Simulation summary

| Compound | Symmetry | System | measured | Theory | Remark | Static dielectric constant |
|---|---|---|---|---|---|---|
| zinc-blende AlAs | F-43m | +1.5% biaxial strain in the (001) plane, other dimensions held | unstrained AlAs (zincblende, F-43m): static permittivity 10.1 (300 K) | DFT (PBE) | - | 12.0 |
| LuH3O3 | P63 | - | - | DFT (PBEsol) | - | 19.5 |
| cubic lithium iodide | - | biaxially strained by -3% in the (001) plane | unstrained LiI (Fm-3m): static permittivity 16.85 | DFT-LDA | - | 14.4 |
| GaAlInN3 | P3m1 | - | - | DFT (PBEsol) | - | 37.3 |
| antifluorite Na2S | Fm-3m | +1% biaxial strain in the (001) plane | unstrained Na2S (Fm-3m): static permittivity 5 | DFT (PBE) | - | 7.2 |
| defect chalcopyrite cadmium gallium selenide | I-4 | - | static permittivity 9.7 (in the basal plane) | DFT (PBEsol) | - | 11.0 |
| SrHF | F-43m | - | - | DFT (PBEsol) | - | 8.1 |
| ordered Si0.5Ge0.5O2 | Cmmm | - | - | DFT (PBEsol) | - | 12.2 |
| willemite-II silicon nitride | I-43d | biaxially strained by -3% in the (111) plane | unstrained Si3N4 (amorphous): static permittivity 7.2 (298 K) | DFT (PBE) | - | 9.5 |
| ordered MgGe0.5Si0.5N2 | Pc | at 5 gigapascals | - | r2SCAN meta-GGA | - | 8.2 |
| W3S5Se | Cm | - | - | PBE+D3(BJ) | doubtful | 12.1 |
| NbVO5 | Cm | biaxially strained by -0.8% in the (001) plane | - | DFT (PBEsol) | - | 29.8 |